First-principles data

formula  space group  method  net moment [μB/atom]
MoO2  C2/m  r²SCAN+U  0.67